## Cu_5 on clean TiN(100), unreacted with the surface
r2SCAN+rVV10 results
remark: this method missed its lab check; the flat form isn't level
energy of the heaped or upright form less the flat-lying form: -0.54 eV